Calculated properties

| Crystal | Space group | Case | Method | Atomic volume [Å³/atom] |
|---|---|---|---|---|
| GaAlNP | P3m1 | +3% uniaxial strain along [0001] | DFT (LDA) | 15 |